the gas-phase reaction Bi(OtBu)3 → Bi(OH)(OtBu)2 + Me2C=CH2 was studied in PBE0-D3(BJ) (remark: not checked against measurements), where its molar enthalpy of reaction, Δ_rH_m, at 298 K equals 64.1 kJ mol⁻¹ and its ΔS of reaction at T = 298 K and p = 1 bar equals 192 J/(mol K).

Within r2SCAN-D4//PBE0-D3(BJ), the gas-phase reaction Ti(OEt)4 + H2O → Ti(OH)(OEt)3 + EtOH (remark: not checked against measurements) is found to have a molar enthalpy of reaction, Δ_rH_m, at 298 K of 10.6 kJ mol⁻¹.

the gas-phase reaction AlH(CH3)I → AlH(CH3) + I was studied in RPBE//PBE0-D3(BJ) (remark: not checked against measurements), where its 298 K enthalpy of reaction equals 320.8 kJ mol⁻¹.

Within PW6B95-D3(BJ)//ωB97X-D3(BJ), the gas-phase reaction RuO4 + Si(OH)2(OSiH3)2 → RuO3(OSi(OH)(OSiH3)2)(OH) (second reactant: a molecular model of a geminal silanol; surface modeled: silica) (remark: not checked against measurements; a species has a lower, rearranged form) is found to have a H(products) − H(reactants) at 298 K of 95.8 kJ mol⁻¹.

Within CCSD(T)//ωB97X-D3(BJ), the bimolecular oxidative-addition reaction between Co(CH2CHCH2)(CO)2(g) and NH3(g) producing CoH(CH2CHCH2)(NH2)(CO)2(g) (remark: the same calculation in ωB97M-V missed its lab check on transition metals' reaction enthalpies; a large T1 diagnostic; a species has a lower, rearranged form) is found to have a H(products) − H(reactants) at 298 K of 103.0 kJ mol⁻¹.

Within r2SCAN-D4//PBE0-D3(BJ), the gas-phase reaction B(NEt2)3 + H2O → B(NEt2)2(OH) + HNEt2 (remark: not checked against measurements) is found to have a molar enthalpy of reaction, Δ_rH_m, at 298 K of -34.8 kJ mol⁻¹.

the homogeneous gas-phase protolytic reaction between MoF5 and HCl producing MoClF4 and HF was studied in ωB97M-V//ωB97X-D3(BJ) (remark: this method missed its lab check on transition metals' reaction enthalpies), where its H(products) − H(reactants) at 298 K equals 1.5 kJ mol⁻¹, its ΔG_rxn (100 °C, 1 bar) equals 4.5 kJ mol⁻¹, its ΔG_rxn (200 °C, 1 bar) equals 4.9 kJ mol⁻¹, its ΔG_rxn (300 °C, 1 bar) equals 5.2 kJ mol⁻¹ and its ΔG_rxn (400 °C, 1 bar) equals 5.5 kJ mol⁻¹.

the gas-phase reaction MoH2(EtCp)2 → Mo(EtCp)2 + H2 was studied in ωB97M(2)//PBE0-D3(BJ) (remark: not checked against measurements), where its 298 K enthalpy of reaction equals 135.5 kJ mol⁻¹.

the gas-phase protolysis RuCp2 + HCOOH → Ru(HCOO)Cp + CpH was studied in r2SCAN-D4//ωB97X-D3(BJ) (remark: the same calculation in ωB97M-V missed its lab check on transition metals' reaction enthalpies), where its H(products) − H(reactants) at 298 K equals 189.7 kJ mol⁻¹.

Within PBE0-D3(BJ), the gas-phase reaction MoOF → MoF + O (remark: not checked against measurements) is found to have a 298 K enthalpy of reaction of 605.8 kJ mol⁻¹ and a molar reaction entropy at 298 K, 1 bar of 120 J/(mol K).

the gas-phase reaction Al(EtCp)(CH3)2 → AlH(CH3)2 + cyclo[C(CHCH3)CHCHCHCH] was studied in r2SCAN+rVV10//PBE0-D3(BJ) (remark: the same calculation in ωB97M-V missed its lab check), where its 298 K enthalpy of reaction equals 183.0 kJ mol⁻¹.

the gas-phase reaction MoCl5 + Si(OH)(CH3)(OSiH3)2 → Mo(OSi(CH3)(OSiH3)2)Cl4 + HCl (second reactant: a molecular model of a silanol beside a methyl; surface modeled: a low-k organosilicate) was studied in r2SCAN-D4//ωB97X-D3(BJ) (remark: not checked against measurements), where its H(products) − H(reactants) at 298 K equals -46.3 kJ mol⁻¹.